DFT results

Q: What does PBEsol give for ordered Ta$_{0.5}$Nb$_{0.5}$C in P-6m2?
A: The length of lattice vector a is 3.685 angstrom, the cell parameter along the c axis is 4.390 angstrom, the ρ is 9.584 g/cc, the average distance from each atom to its closest neighbor is 2.127 angstrom and the shortest interatomic distance is 2.127 angstrom.

Task: estimate the r2SCAN result for Ti substituting for Al (site 3 of 6) in GaAl6P7 in Cm (1 in 18).
Answer: length of lattice vector a 16.86 angstrom, b lattice parameter 3.886 angstrom, cell parameter along the c axis 9.501 angstrom, average distance from the dopant site to its 4 nearest neighbors 2.437 angstrom and relative variation of the volume per atom 0.601 %

Q: What does r2SCAN give for the $\mathrm{Sr_{K}}$ defect in KSb$_{2}$ in C2/m (25% Sr)?
A: The length of lattice vector a is 13.01 angstrom, the b lattice parameter is 4.265 angstrom, the cell parameter along the c axis is 8.352 angstrom, the average distance from the dopant site to its 11 nearest neighbors is 3.811 angstrom and the relative variation of the volume per atom is -4.636 %.

Q: What does rev-vdW-DF2 give for the $\mathrm{Al_{Ge}}$ defect in GeBi$_{2}$Te$_{4}$ in R-3m (1 in 4)?
A: The length of lattice vector a is 4.353 angstrom, the cell parameter along the c axis is 41.34 angstrom, the average distance from the dopant site to its 6 nearest neighbors is 2.938 angstrom and the relative variation of the volume per atom is -0.617 %.